With PET-OMat-S (machine-learned potential), we obtain for CoCdMg4O6 in P-3m1, trigonal a Voigt–Reuss–Hill shear modulus of 81.30 GPa, an aggregate Young's modulus Y (VRH) of 205.1 GPa, a C11 of 266.0 GPa, a C12 of 84.63 GPa, a C13 of 74.40 GPa and a C33 of 289.6 GPa.
With PET-OMat-S (machine-learned potential), we obtain for Al4In4As3Sb5 in Pmm2, orthorhombic a Voigt–Reuss–Hill shear modulus of 25.12 GPa, an aggregate Young's modulus Y (VRH) of 63.99 GPa, a νH of 0.274, a hardness (Vickers, empirical estimate) of 3.793 GPa, a polycrystalline longitudinal sound velocity of 4.113 km s⁻¹ and a transverse wave speed cT in a polycrystalline solid of 2.296 km s⁻¹.
With MACE-MPA-0 (machine-learned potential), we obtain for TiTa2HfSi4 in R3m, rhombohedral a Voigt–Reuss–Hill shear modulus of 69.66 GPa, an aggregate Young's modulus Y (VRH) of 175.3 GPa, a C11 of 207.0 GPa, a C12 of 50.83 GPa, a C13 of 99.15 GPa and a C33 of 176.8 GPa.
Calculations on hcp Ag in P63/mmc, hexagonal (hexagonal close-packed starting structure) with PET-OMAD-S (machine-learned potential) yield a Voigt–Reuss–Hill shear modulus of 40.97 GPa, an aggregate Young's modulus Y (VRH) of 109.8 GPa, an energy relative to the face-centred cubic (fcc) structure of 6.94 meV/atom, a νH of 0.341, a polycrystalline longitudinal sound velocity of 3.967 km s⁻¹ and a transverse wave speed cT in a polycrystalline solid of 1.951 km s⁻¹. Measurements on Ag (Fm-3m) find a Poisson's ratio of 0.38 (298 K), a longitudinal speed of sound of 3.65 km/s (isotropic) and a transverse speed of sound of 1610 m/s, or 1.61 km/s (298 K). Measurements on Ag (fcc, Fm-3m) find a shear modulus of 30.3 GPa and a Young's modulus of 76 GPa (293 K).